DFT results

triclinic (H2SO4)(N3S4)(HSO4) (No. 1)
functional: r2SCAN+D4
total magnetic moment per atom: 0.00 μB/atom

hexagonal VCrB4 (No. 191)
functional: r2SCAN meta-GGA
total magnetic moment per atom: 0.00 μB/atom

trigonal BaHfCl6 (No. 163)
functional: r2SCAN+rVV10
total magnetic moment per atom: 0.00 μB/atom

monoclinic YbSbO4 (No. 13)
functional: r2SCAN meta-GGA
total magnetic moment per atom: 0.00 μB/atom

RaBa2Ac2Sb2Se2S (R3m)
functional: r2SCAN+rVV10
total magnetic moment per atom: 0.00 μB/atom

triclinic Tl2GeSe3 (No. 2)
functional: HSEsol
total magnetic moment per atom: 0.00 μB/atom

tetragonal HoAg2Si2 (No. 139)
functional: GGA-PBEsol
remark: 4f moments left out
total magnetic moment per atom: 0.00 μB/atom

tetragonal Na2SrTa2O7 (No. 107)
functional: r2SCAN meta-GGA
total magnetic moment per atom: 0.00 μB/atom